compound  system  theory  remark  energy released on binding a free H atom, with the defect in charge state +1 both before and after [eV]  energy released on binding a free H atom, with the defect in charge state 0 both before and after [eV]  H binding energy E_B w.r.t. the free atom in the p-type limit (E_F at the VBM of 4H-SiC, positive means bound) [eV]  E_b vs. free H atom (E_F = E_v + E_g/2 in 4H-SiC, > 0 if bound) [eV]  H binding energy relative to the gas-phase atom (positive when bound, electron chemical potential at the 4H-SiC CBM) [eV]
Sb on Si's site with added H near the interface of nitrided SiO2 on the polar faces of 4H-SiC  nitrided SiO₂/4H-SiC interface 1 (Si face, (0001)), 3.1 Å into the 4H-SiC  HISS  one site in one model; its depth differs with its charge; not checked against measurements  1.88  3.78  3.32  2.18  3.65